Simulation summary

| Compound | Symmetry | Theory | Result |
|---|---|---|---|
| monoclinic CsSbI₄(130) surface | C2/c | r2SCAN+rVV10 | E_surf 0.17 J/m^2 |
| orthorhombic Nb₃Ni₃Ga₂(001) surface | Cmcm | r2SCAN | r2SCAN E_ads(H₂O, molecular) -0.73 eV |